Calculated properties

Task: estimate the LAK result for MnSn2 (manganese distannide) (space group I4/mcm, #140) (remark: in its own antiferromagnetic order).
Answer: net magnetic moment μ 0.00 Bohr magnetons per atom